Simulation summary

When an In atom (bonded to 4 O; to 6 O without the defect; 3.30 Å from the defect) at interstitial H (charge -1; as a hydroxyl; nearest metals Ga at 2.5 Å, In at 2.6 Å, Ga at 2.8 Å, In at 2.9 Å and Ga at 2.9 Å) in amorphous In-Ga oxide (In:Ga = 1:2) is calculated with r²SCAN (remark: not checked against measurements; a learned potential made the glass; metals trap two of the electrons, and in HSE06 such forms are almost never as stable as charge +1; includes a lasting rearrangement of the glass; without the cell's charged background, about 0.2 eV higher per unit of positive charge; with the core hole its sign may differ), the initial-state In 1s binding energy relative to the average for indium in the defect-free film is 0.31 eV and the change in the atom's initial-state In 1s binding energy on introducing the defect is 0.35 eV. When an In atom (bonded to 5 O; to 4 O without the defect; 3.99 Å from the defect) at interstitial H (charge -1; as H on metal; nearest metals Ga at 1.7 Å, In at 1.8 Å, Ga at 2.3 Å, In at 2.8 Å and Ga at 3.6 Å) in amorphous In-Ga oxide (In:Ga = 1:5) is calculated with r²SCAN (remark: not checked against measurements; a learned potential made the glass; usually not the lowest form at this charge; without the cell's charged background, about 0.2 eV higher per unit of positive charge; with the core hole its sign may differ), the initial-state In 1s binding energy relative to the average for indium in the defect-free film is 0.07 eV and the change in the atom's initial-state In 1s binding energy on introducing the defect is -0.24 eV. When an In atom (bonded to 6 O; 3.68 Å from the defect) at an O vacancy holding two H (charge +2; as one H on metal and a hydroxyl; the missing O was bonded to 3 In and 1 Ga; nearest metals Ga at 2.0 Å, In at 2.1 Å, In at 2.2 Å, In at 2.4 Å and In at 3.6 Å) in amorphous In-Ga oxide (In:Ga = 3:1) is calculated with r²SCAN (remark: not checked against measurements; a learned potential made the glass; without the cell's charged background, about 0.2 eV higher per unit of positive charge; with the core hole its sign may differ), the initial-state In 1s binding energy relative to the average for indium in the defect-free film is 0.11 eV and the change in the atom's initial-state In 1s binding energy on introducing the defect is 0.08 eV. When an In atom (bonded to 4 O and 1 H; to 6 O without the defect; 1.95 Å from the defect) at an O vacancy holding two H (charge 0; as two H on metals; the missing O was bonded to 2 In and 1 Ga; nearest metals Ga at 1.9 Å, In at 2.0 Å, In at 2.1 Å, In at 3.4 Å and In at 3.8 Å) in a-In-Ga-O (cation ratio In:Ga = 2:1) is calculated with r²SCAN (remark: not checked against measurements; a learned potential made the glass; the structure isn't a minimum in HSE06; includes a lasting rearrangement of the glass; with the core hole its sign may differ), the initial-state In 1s binding energy relative to the average for indium in the defect-free film is 0.34 eV and the change in the atom's initial-state In 1s binding energy on introducing the defect is 0.27 eV. We ran r²SCAN on an In atom (bonded to 6 O; 3.55 Å from the defect) at interstitial H (charge -1; as H on metal; nearest metals In at 1.9 Å, In at 1.9 Å, In at 3.1 Å, In at 3.3 Å and Zn at 3.4 Å) in a-In-Zn-O (cation ratio In:Zn = 5:1) (remark: not checked against measurements; a learned potential made the glass; usually not the lowest form at this charge; without the cell's charged background, about 0.2 eV higher per unit of positive charge; with the core hole its sign may differ) and found that its initial-state In 1s binding energy relative to the average for indium in the defect-free film is -0.29 eV and its change in the atom's initial-state In 1s binding energy on introducing the defect is -0.03 eV. We ran r²SCAN on an In atom (bonded to 5 O; to 6 O without the defect; 3.44 Å from the defect) at interstitial H (charge +1; as a hydroxyl; nearest metals Zn at 2.4 Å, In at 2.6 Å, Zn at 2.8 Å, In at 2.9 Å and In at 2.9 Å) in a-In-Zn-O (cation ratio In:Zn = 2:1) (remark: not checked against measurements; a learned potential made the glass; without the cell's charged background, about 0.2 eV higher per unit of positive charge; with the core hole its sign may differ) and found that its initial-state In 1s binding energy relative to the average for indium in the defect-free film is 0.36 eV and its change in the atom's initial-state In 1s binding energy on introducing the defect is 0.06 eV. When an In atom (bonded to 5 O; 3.46 Å from the defect) at an O vacancy (charge +2; the missing O was bonded to 3 In and 1 Ga; nearest metals Ga at 2.0 Å, In at 2.3 Å, In at 2.4 Å, In at 2.9 Å and In at 3.5 Å) in a-InGaZnO (In:Ga:Zn = 10:1:1) is calculated with r²SCAN (remark: not checked against measurements; a learned potential made the glass; includes a lasting rearrangement of the glass; without the cell's charged background, about 0.2 eV higher per unit of positive charge; with the core hole its sign may differ), the initial-state In 1s binding energy relative to the average for indium in the defect-free film is -0.21 eV and the change in the atom's initial-state In 1s binding energy on introducing the defect is -0.14 eV. When an In atom (bonded to 6 O; 3.59 Å from the defect) at an O vacancy (charge 0; the missing O was bonded to 3 In and 1 Zn; nearest metals In at 1.9 Å, In at 2.2 Å, Zn at 2.5 Å, In at 2.6 Å and Ga at 3.2 Å) in amorphous In-Ga-Zn oxide (In:Ga:Zn = 4:1:1) is calculated with r²SCAN (remark: not checked against measurements; a learned potential made the glass; with the core hole its sign may differ), the initial-state In 1s binding energy relative to the average for indium in the defect-free film is 0.19 eV and the change in the atom's initial-state In 1s binding energy on introducing the defect is -0.03 eV. When an In atom (neighbours O at 2.06, 2.06, 2.11, 2.22 and 2.25 Å; nearest metal Zn at 3.11 Å; 2.53 Å from the defect) at interstitial H (charge +1; as a hydroxyl; nearest metals Zn at 2.5 Å, In at 2.5 Å, In at 2.8 Å, In at 2.9 Å and Ga at 2.9 Å) in a-InGaZnO (In:Ga:Zn = 3:1:2) is calculated with r²SCAN (remark: not checked against measurements; a learned potential made the glass; without the cell's charged background, about 0.2 eV higher per unit of positive charge; with the core hole its sign may differ), the initial-state In 1s binding energy relative to the average for indium in the defect-free film is 0.61 eV and the change in the atom's initial-state In 1s binding energy on introducing the defect is 0.21 eV. When an In atom (bonded to 6 O; 3.65 Å from the defect) at an O vacancy holding two H (charge 0; as two H on metals; the missing O was bonded to 2 In and 1 Ga; nearest metals In at 1.8 Å, Ga at 2.0 Å, In at 2.9 Å, Zn at 3.1 Å and In at 3.3 Å) in amorphous In-Ga-Zn oxide (In:Ga:Zn = 3:1:1) is calculated with r²SCAN (remark: not checked against measurements; a learned potential made the glass; includes a lasting rearrangement of the glass; with the core hole its sign may differ), the initial-state In 1s binding energy relative to the average for indium in the defect-free film is -0.47 eV and the change in the atom's initial-state In 1s binding energy on introducing the defect is -0.14 eV. We ran r²SCAN on an In atom (bonded to 6 O; 3.30 Å from the defect) at interstitial H (charge -1; as H on metal; nearest metals Zn at 1.6 Å, Zn at 1.7 Å, Zn at 3.2 Å, Zn at 3.2 Å and Zn at 3.2 Å) in a-In-Zn-O (cation ratio In:Zn = 1:2) (remark: not checked against measurements; a learned potential made the glass; usually not the lowest form at this charge; without the cell's charged background, about 0.2 eV higher per unit of positive charge; with the core hole its sign may differ) and found that its initial-state In 1s binding energy relative to the average for indium in the defect-free film is -0.28 eV and its change in the atom's initial-state In 1s binding energy on introducing the defect is -0.18 eV. When an In atom (bonded to 5 O; 2.71 Å from the defect) at interstitial H (charge +1; as a hydroxyl; nearest metals In at 2.6 Å, In at 2.7 Å, In at 2.7 Å, In at 2.9 Å and In at 2.9 Å) in amorphous In2O3 is calculated with r²SCAN (remark: not checked against measurements; a learned potential made the glass; without the cell's charged background, about 0.2 eV higher per unit of positive charge; with the core hole its sign may differ), the initial-state In 1s binding energy relative to the average for indium in the defect-free film is -0.02 eV and the change in the atom's initial-state In 1s binding energy on introducing the defect is 0.07 eV.